| compound | space group | method | remark | result |
|---|---|---|---|---|
| NaAgCaSnS₄ | I-4, tetragonal | BLYP | doubtful | hole mass (harmonic mean over directions) 1.181 m_e |
| TaWGe | P4/nmm, tetragonal | PET-OMAD-S (machine-learned potential) | - | lowest optical phonon at the zone centre (negative if imaginary) 65.01 cm⁻¹ |